Calculated properties

compound, symmetry, case, method, remark, result
Hf₄SbAsP₂, #187, "(11-20)-oriented surface, 5.6 Å thick film", HSE06, doubtful: it includes the strain energy of another functional's geometry, surface energy 1.7 J/m^2
TlCoB₂O₆, #148, "neutral boron-site vacancy, 30-atom cell, chemical potentials of the pure elements", r2SCAN+rVV10, doubtful: it includes the strain energy of another functional's geometry, defect formation enthalpy ΔHf 8.7 eV
Ta₄Al₅, #139, "(100)-oriented surface, 8.8 Å thick film", HSE06, -, DOS near EF (about ±0.2 eV) 0.432 states/eV per atom
BaRh₂In₉, #191, "cadmium-on-indium substitution (10-fold site), 1/18 substitution", r2SCAN, -, substitution energy 0.1 eV
ScNiSn, #189, "(10-10)-oriented surface, 6.2 Å thick film", r2SCAN+rVV10, -, work function 3.8 eV
In₄BiSb₃O₈, #166, -, PBEsol, -, bulk modulus B 127 GPa
MgHf₂Ni₂, -, "(100)-oriented slab, thickness ≈ 7 Å, indices referred to the ordered cell, Zr substituted for the outermost Hf", PBEsol, -, mean NN distance 2.551 Å; distance between the outermost atomic planes 5.742 Å; dNN between a substituted site and the rest of the film 2.521 Å
iridium tetrafluoride, #43, "(100)-oriented surface, 14.0 Å thick film", LDA, -, electron affinity (EA) 7.3 eV